1. copper(II) sulfide (No. 63), (001) surface plane, 5.3 Å slab: LDA work function 5.8 eV
2. Ni6AuCu2Sn3 (No. 164), (10-10) surface plane, 3.6 Å slab: PBE work function 4.4 eV
3. SnTe5, sheet: PBE work function 4.9 eV
4. Ge4H, sheet, with F for the outermost H: PBE+D3(BJ) work function 7.1 eV
5. molybdenum, (111) film, ≈8-Å-thick layer: AM05 work function 4.0 eV
6. rock-salt scandium phosphide (No. 225), (110) surface plane, 11.3 Å slab: LDA work function 4.4 eV
7. TiVO4 (Cmmm), (010) surface, 9.8 Å film: LDA work function 5.4 eV
8. Sr3CrN3 (No. 176), (0001) surface plane, 13.1 Å slab: PBE (remark: doubtful) work function 2.5 eV
9. WMo4 (No. 87), (110) surface plane, 9.9 Å slab: LDA work function 4.2 eV
10. NbW2S6, Cl substituting for S (next to 1 Nb and 2 W) in a sheet, substitution level 1/30: r2SCAN+D3(BJ) (remark: doubtful) work function 5.9 eV
11. Mg2PdZn (No. 123), (110) surface plane, 6.8 Å slab: PBEsol work function 4.1 eV
12. ScNbS4 (No. 10), sheet, 1L nanosheet: PBE work function 6.2 eV
13. CoNiSi4 (No. 12), (100) surface plane, 18.5 Å slab: LDA work function 5.0 eV
14. ZrMoN2 (No. 187), (11-20) surface plane, 6.0 Å slab: PBEsol work function 3.7 eV
15. PtNiGe2 (No. 26), (010) surface plane, 11.9 Å slab: PBEsol work function 4.8 eV
16. TiHfCN (No. 123), (110) surface plane, 6.8 Å slab: PBE work function 3.1 eV
17. CsMn2P2 (I4/mmm), (101) surface, 11.1 Å film: LDA work function 3.7 eV
18. nickel disilicide (No. 225), (110) surface plane, 17.3 Å slab: PBE work function 4.6 eV [experiment: NiSi2 (Fm-3m): work function = 5.03 eV]
19. Pt2GeSi (No. 14), (001) surface plane, 11.0 Å slab: LDA work function 5.1 eV
20. NbWCr2N2 (P4/nmm), (100) surface, 9.0 Å film: PBE (remark: doubtful) work function 4.2 eV
21. TaNb3Ru4, (010) film, about 12 Å thick (on the ordered crystal's own axes), with W for the outermost Nb: rev-vdW-DF2 work function 5.0 eV
22. 1T-TiSe2 (P-3m1), sheet, 3 layers: LDA work function 5.6 eV
23. YSc4N5 (C2/m), (100) surface, 4.6 Å film: PBEsol work function 3.8 eV
24. tungsten, (111) surface plane, 16.4 Å slab: r2SCAN+rVV10 work function 4.4 eV [experiment: work function = 4.47 eV (single crystal, (111) face, clean surface)]
25. CoFe (Cmmm), (010) surface, 8.0 Å film: RPBE work function 4.5 eV
26. TiIrSi2, (100) film, ~8 Å thick, indexed on the ordered crystal's axes, outermost Ir replaced by Pt: PBE work function 4.4 eV
27. LuAl3 (No. 194), (0001) surface plane, 6.9 Å slab: r2SCAN work function 3.8 eV
28. KYF2I2 (No. 160), sheet, 2-layer slab: LDA (remark: doubtful) work function 6.8 eV
29. copper, (111) film, ca. 10 Å thick, outermost copper exchanged for indium: PBEsol work function 3.3 eV
30. niobium, (001) surface plane, 19.6 Å slab: LDA work function 3.9 eV [experiment: work function = 4.02 eV (bcc, single crystal, (001) face)]
31. Ge2SiC (No. 31), (100) surface plane, 9.3 Å slab: PBEsol work function 4.5 eV
32. rock-salt indium arsenide (No. 225), (001) surface plane, 14.1 Å slab: PBE+D3(BJ) work function 4.5 eV [experiment: InAs (F-43m): work function = 4.55 eV (300 K, photoelectric emission)]